DFT results

* SnSe2, ultrathin sheet, two stacked monolayers, same orientation, selenium above deeper-lying selenium: PBE+D3 IP 5.75 eV
* PbBrCl [P-421m], 2 + 2 superlattice: DFT (PBE) atomic volume 37.1 Å^3/atom
* monoclinic GaInN2 [Cm]: DFT (PBE) ρ 6.380 g/cm3, avg. NN distance r_NN 2.024 Å, a-axis length 12.49 Å, lattice constant b 3.390 Å, unit-cell edge length c 5.911 Å, lattice angle β of the conventional cell 117.8 degrees
* orthorhombic TiZrSi2 [Pmc21], SL with (m, n) = (4, 4): DFT (PBE) (remark: doubtful: the average over energy may be far from the value at the Fermi level itself, and can even change the other way) near-Fermi-level density of states (DOS, window half-width ≈ 0.4 eV) 0.376 states/eV per atom
* FeBr2, ultrathin sheet, parallel bilayer, Br-on-Br stacking: rev-vdW-DF2 WF 5.41 eV
* NiBr2, ultrathin sheet, double layer, interlayer rotation 180°, Br–Br eclipsed across the interface: PBE+D3(BJ) magnetic moment 0.67 μB/atom
* HfZrCo4 [F-43m], 1 + 1 superlattice: r2SCAN meta-GGA near-Fermi-level density of states (DOS, window half-width ≈ 0.4 eV) 1.218 states/eV per atom
* Zr6AlSn [Pm-3]: PET-OMat-S (machine-learned potential) polycrystalline longitudinal sound velocity 4.720 km s⁻¹, transverse acoustic velocity v_T in polycrystalline form 2.471 km s⁻¹, θ_D from elastic constants 294.5 K
* orthorhombic Bi2LiNaTe4 [Pmma], SL with (m, n) = (2, 2): HSE06@PBE (remark: doubtful: differences from other cells or methods may come from unequal k-meshes, smearings or other settings) theoretical electronic band gap 0.75 eV
* tetragonal ZrHfSiGeO8 [I-4], SL with (m, n) = (1, 1): HSE06@PBE theoretical electronic band gap 6.42 eV
* hexagonal TaMoSe2S2 [P-6m2], SL with (m, n) = (2, 2): DFT-LDA theoretical electronic band gap 0.00 eV
* hexagonal Co3N: DFT (PBEsol) ρ 8.588 g/cm3, avg. NN distance r_NN 1.848 Å, a-axis length 4.464 Å, unit-cell edge length c 4.275 Å, average bond length from Co to its 2 closest atoms 1.848 Å [experiment: Co3N (hexagonal close-packed): density = 7.92 g/cm³]
* BiSbSTe2, ultrathin sheet, parallel bilayer, Te-on-Te stacking: r2SCAN+rVV10 (remark: doubtful) IP 6.22 eV
* monoclinic Mo2Ta2CN [P2/m]: SCAN (remark: doubtful: it includes the strain energy of another functional's geometry) formation enthalpy -0.47 eV atom⁻¹
* SnPbSi4Ge6 [Pmm2], 1 + 1 superlattice: SCAN (remark: doubtful: it includes the strain energy of another functional's geometry) formation enthalpy 0.10 eV atom⁻¹
* orthorhombic HfZrGe2 [Pmmm]: DFT (PBEsol) near-Fermi-level density of states (DOS, window half-width ≈ 0.4 eV) 0.449 states/eV per atom
* monoclinic K2BrI [C2/m]: DFT-LDA average bond length from Br to its 6 closest atoms 3.229 Å
* Bi2S3, ultrathin sheet, parallel-stacked bilayer, S on top of Bi: DFT-LDA IP 6.29 eV
* TaNb3BiAsP2 [Pm], 2 + 2 superlattice: DFT (PBE) (remark: doubtful: it includes the strain energy of another functional's geometry) formation enthalpy -0.46 eV atom⁻¹
* rhombohedral NiCoSi2Ge2 [R3m], SL with (m, n) = (2, 2): DFT-LDA (remark: doubtful: the average over energy may be far from the value at the Fermi level itself, and can even change the other way) near-Fermi-level density of states (DOS, window half-width ≈ 0.4 eV) 0.254 states/eV per atom
* β-TeO3: r2SCAN meta-GGA (remark: doubtful: it includes the strain energy of another functional's geometry) formation enthalpy -0.93 eV atom⁻¹ [experiment: formation enthalpy = -83.6 kcal/mol]
* MoSeTe, ultrathin sheet: DFT-LDA (remark: doubtful) IP 4.99 eV
* WSeTe, sheet, two layers, turned 180°, Te over Se: SCAN (remark: doubtful) EA 4.65 eV
* VTe2, ultrathin sheet, bilayer, parallel stacking, Te above a hollow site: rev-vdW-DF2 magnetic moment 0.30 μB/atom
* trigonal HgFeSb2 [P-3m1]: DFT (PBE) magnetic moment 0.33 μB/atom
* trigonal TiZrSe4 [P-3m1]: PBE+D3(BJ) formation enthalpy -1.21 eV atom⁻¹
* monoclinic Ge4S2TeSe [Pm], SL with (m, n) = (1, 1): DFT (PBEsol) average bond length from Te to its 6 closest atoms 2.899 Å, average bond length from Se to its 6 closest atoms 2.833 Å
* HfZrNbNiSi4 [P1], 2 + 2 superlattice: PET-OMat-S (machine-learned potential) formation enthalpy -0.56 eV atom⁻¹
* NbWSe4 [P-6m2]: vdW-DF-cx atomic volume 20.8 Å^3/atom
* GaSe, ultrathin sheet, double layer, interlayer rotation 180°, Se–Se eclipsed across the interface: PBEsol+D3(BJ) IP 5.49 eV
* rhombohedral Ga2CO [R3m]: HSE06 hybrid DFT theoretical electronic band gap 0.00 eV
* galena (PbS): rev-vdW-DF2 ρ 7.492 g/cm3, avg. NN distance r_NN 2.982 Å, a-axis length 5.964 Å, average bond length from Pb to its 3 closest atoms 2.982 Å [experiment: density = 7.5973 g/cm³ (cubic), a = 5.92 Å (galena)]